Simulation summary

Al2CrTi3 [No. 65]
functional: r²SCAN
shear modulus: 67 GPa
Young's modulus: 173 GPa

PbBi2Nb2O9 [I4/mmm]
functional: r²SCAN
formation energy: -2.13 eV/atom